DFT results

crystal; space group; method; remark; magnetization M [μB per atom]
NaNbO2; P63/mmc; r²SCAN+rVV10; -; 0.00
PbZrCl2; P-6m2; r²SCAN+rVV10; -; 0.00
Ca2InN; Cmcm, orthorhombic; r²SCAN+rVV10; -; 0.00
Pb3TiO6; Cm, monoclinic; DFT (r2SCAN); -; 0.00
CaHf2S4; P2/m; DFT (PBEsol); -; 0.00
Na2BeVF6; Fm-3m; r²SCAN+U; the magnetic order is undecided; 0.30
LaLuAl2O6; Pmn21, orthorhombic; DFT (r2SCAN); -; 0.00
InPb; P4/mmm, tetragonal; DFT (r2SCAN); -; 0.00